Calculated properties

| Compound | Space group | Case | Functional | Remark | Result |
|---|---|---|---|---|---|
| AlMoNbTi | P4mm | - | HSE06 | - | average DOS within approximately ±0.2 eV of the Fermi level 0.323 states/eV per atom; mean carrier speed at the Fermi energy 3.312 10⁵ m/s |
| Cu3Pd | - | thin film exposing the (100) face, about 7 Å thick | GGA-PBEsol | - | average DOS within approximately ±0.2 eV of the Fermi level 0.357 states/eV per atom |
| L10 CoNi(110) | - | 5.1 Å film | PBEsol+SOC | - | average DOS within approximately ±0.2 eV of the Fermi level 1.582 states/eV per atom; maximum local spin moment 1.886 μB; maximum absolute m_orb over all atomic sites 0.140 μB |
| GaMgRu(100) | Amm2 | 6.3 Å film | r²SCAN | - | average DOS within approximately ±0.2 eV of the Fermi level 0.725 states/eV per atom |
| Ag3Te | I4/mmm | (100) surface, 6.4 Å film | EV93 | - | average DOS within approximately ±0.2 eV of the Fermi level 0.194 states/eV per atom |
| Ge2Pd3SiTi3(10-10) | P-62m | 22.6 Å film | r²SCAN | - | average DOS within approximately ±0.2 eV of the Fermi level 0.610 states/eV per atom |
| Al3Hf3NiPt2(10-10) | P-62m | 6.1 Å film | optPBE-vdW | doubtful | average DOS within approximately ±0.2 eV of the Fermi level 0.875 states/eV per atom |
| Ca2LaY(110) | P4mm | 5.3 Å film | r²SCAN | doubtful | average DOS within approximately ±0.2 eV of the Fermi level 1.548 states/eV per atom |
| CoCu6 | R-3m | - | r²SCAN | - | average DOS within approximately ±0.2 eV of the Fermi level 0.385 states/eV per atom; spin polarization near the Fermi level -26.19 %; maximum local spin moment 1.945 μB |
| GaIr2Ti8(100) | C2/m | 11.3 Å film | GGA-PBEsol | - | average DOS within approximately ±0.2 eV of the Fermi level 1.276 states/eV per atom |
| ZrGe (zirconium monogermanide) | Cmcm | (010) face, 5.0 Å film | r²SCAN | - | average DOS within approximately ±0.2 eV of the Fermi level 0.459 states/eV per atom |
| CaYPt2 | P4/mmm | (110) surface, 12.2 Å film | vdW-DF-C09 | doubtful | average DOS within approximately ±0.2 eV of the Fermi level 0.531 states/eV per atom |
| Sb2ScY | - | thin film exposing the (001) face, about 8 Å thick ({110} on the underlying cubic axes), with Bi for the outermost Sb | rMS-RPBEl | - | average DOS within approximately ±0.2 eV of the Fermi level 0.391 states/eV per atom |
| CHfSiZr(110) | P4/mmm | 10.0 Å film | HSE06 | - | average DOS within approximately ±0.2 eV of the Fermi level 0.114 states/eV per atom |
| Al4TaTi(010) | Cmcm | 6.1 Å film | SCAN+rVV10 | - | average DOS within approximately ±0.2 eV of the Fermi level 0.467 states/eV per atom |
| Ag2Ga2MgSr | P-3m1 | - | mTASK | - | average DOS within approximately ±0.2 eV of the Fermi level 0.310 states/eV per atom |